Calculated properties

Crystal; System; Functional; Remark; Result
surface step SiI(ads) → I(ads) + Si(ads) on TaSi2(10-12) with Si termination; -; optB88-vdW//rev-vdW-DF2; "not checked against measurements; the surface itself rearranges"; reaction energy (each species adsorbed separately) -0.37 eV
Mo(OH)(ad) + H(ad) → Mo(ad) + H2O(ad) on Mo(321); -; rev-vdW-DF2; this method puts whole depositions too far uphill; reaction energy (each species adsorbed separately) 1.51 eV
reaction Ru(EtCp)* → Ru(cyclo[C(CHCH3)CHCHCHCH])* + H* on Ru(0001); -; RPBE//rev-vdW-DF2; this method puts whole depositions too far uphill; reaction energy (each species adsorbed separately) 0.87 eV
bare W(110); "reaction [S]* + AlCl3 → Cl* + [S]AlCl2* at a full inhibitor layer of butanethiol (bound by BuSH → C4H9* + S* + ½ H2; 2.7 per nm²), 1.48 nm² cell"; rev-vdW-DF2//r2SCAN+rVV10; not checked against measurements; "reaction energy (from the separated reactants to the adsorbed products) -0.70 eV; reaction energy (from the separated reactants to the separated products) 3.85 eV"